{"formula": "ordered CrSe₀.₅Te₀.₅", "sg": "Pmn2₁", "xc": "DFT-PBEsol", "E_f [eV/atom]": -0.1}
{"formula": "In3GaO6", "sg": "R3", "xc": "DFT-PBEsol", "unit-cell edge length a [angstrom]": 5.392, "lattice constant c [angstrom]": 14.23, "density [g/cm3]": 7.093, "mean nearest-neighbour distance [angstrom]": 2.050, "minimum distance from In to its nearest neighbors [angstrom]": 2.111, "distance from indium to the furthest atom in its first coordination sphere [angstrom]": 2.277}
{"formula": "Cu₃Ni₃Sn₂", "sg": "Pm", "case": "+1.5% shear, axes [010] and [001]", "xc": "DFT-r2SCAN", "theoretical band gap [eV]": 0.0}
{"formula": "ordered Zr₀.₂Ti₀.₈N", "sg": "I4/m", "case": "uniaxial [100] strain of -2.4%", "xc": "GFN1-xTB (tight binding)", "mean atomic volume [Å³/atom]": 9}
{"formula": "PbSi₉", "sg": "R3m", "case": "under 2 GPa", "xc": "DFT-PBE", "ΔV/V0 [%]": -2.500}
{"formula": "NbO₆Pb₂Ti", "sg": "P4/mmm", "xc": "DFT-PBEsol", "mean atomic volume [Å³/atom]": 13}
{"formula": "ordered Ge₀.₂₅Si₀.₇₅", "sg": "Pm", "case": "biaxially strained by -3% in the (001) plane", "xc": "HSE06@PBE", "theoretical band gap [eV]": 0.6}
{"formula": "FeNiB2", "sg": "Imma", "xc": "DFT-PBEsol", "unit-cell edge length a [angstrom]": 2.906, "b [angstrom]": 2.942, "lattice constant c [angstrom]": 14.51, "density [g/cm3]": 7.289, "mean nearest-neighbour distance [angstrom]": 1.934, "minimum distance from B to its nearest neighbors [angstrom]": 1.784}
{"formula": "ordered Ta₀.₅Nb₀.₅C", "sg": "P6̄m2", "case": "biaxially strained by -1.6% in the (0001) plane", "xc": "DFT (LDA)", "theoretical band gap [eV]": 0.0}
{"formula": "CrMn₂O₄", "sg": "C2/c", "xc": "DFT-PBEsol", "net spin moment [Bohr magnetons per atom]": 0.3, "experiment": "CrMn2O4 (spinel): saturation moment per atom = 0.154 μB"}
{"formula": "Co₃RuSi₈", "sg": "R3̄m", "case": "under 4 GPa", "xc": "revTPSS", "average DOS within approximately ±0.4 eV of the Fermi level [states/eV per atom]": 0.329}
{"formula": "Au₂BC₂", "sg": "I4/mmm", "xc": "DFT-PBE", "mean atomic volume [Å³/atom]": 15}